DFT results

rhombohedral titanium tungsten nitride Ti3W2N6 (R-3m) | r²SCAN | shear modulus: 53 GPa | Young's modulus E: 139 GPa